Simulation summary

Compound	Symmetry	Case	Theory	Remark	Result	experiment
alpha-CuInSe2	-	-	revPBE+D3	doubtful: it includes the strain energy of another functional's geometry	ΔHf -0.5 eV/atom	formation enthalpy = -200 kJ/mol
magnesium oxide MgO	Fm-3m, No. 225	(001) surface, t_film = 6.3 Å	DFT (PBEsol)	-	average nearest-neighbour interatomic distance 2.099 Å; vertical distance between the film's topmost and bottommost nuclei 4.269 Å; shortest interatomic distance d_min 2.089 Å	-